[DFT (PBEsol)] MnRh3Ga2 in P-3m1, (11-20) surface, 8.5 Å film: surface energy = 1.98 J/m²